We ran DFT (LDA) on the tetragonal (P42/nmc) phase of Hf0.5Zr0.5O2 with cation-site Gd on 3.12% of cation sites and anion-site F on 1.56% of anion sites (zero stress, one Zr16Hf15GdO63F special quasirandom structure (SQS)) (remark: not checked against measurements) and found that its smallest pseudocubic lattice constant is 5.029 angstrom, its pseudocubic lattice parameter b_pc, with a_pc ≤ b_pc ≤ c_pc is 5.032 angstrom and its long-axis lattice parameter of the pseudocubic cell is 5.116 angstrom.
We ran r²SCAN-D4//ωB97X-D3(BJ) on the gas-phase dissociative ionization e⁻ + BH2(OSiMe3) → BH(OSiMe3) + H⁺ + 2 e⁻ (remark: not checked against measurements) and found that its thermodynamic energy threshold E_thr at 0 K is 17.74 eV.